Within PET-MAD-S 1.6 (machine-learned potential), CuPt2W [Pmmm] is found to have a B0 of 226 GPa. Al5As3Se3 [Pmm2] was studied in SevenNet-l3i5 (machine-learned potential), where its B0 equals 43 GPa. Within DFT-LDA, NbPt3 [Pm-3m] is found to have a B0 of 292 GPa. TaNb2Se6H3 [Cm] was studied in rVV10, where its B0 equals 53 GPa. Within GGA-PBEsol, MoNbB2 [Amm2] is found to have a B0 of 302 GPa. Within GGA-PBEsol, chalcopyrite MgSnAs2 [I-42d] is found to have a B0 of 51 GPa. Within GGA-PBEsol, CdPdYGe2 [I-4m2] is found to have a B0 of 103 GPa. Within MACE-MPA-0 (machine-learned potential), ordered MgIn1.5Ga0.5O4 [R-3m] is found to have a B0 of 131 GPa.